{"compound": "monoclinic TiNaAgO₃", "space_group": "C2/c, monoclinic", "method": "GGA-PBEsol", "mean bond length at the Ag site for 4-fold coordination [Å]": 2.646}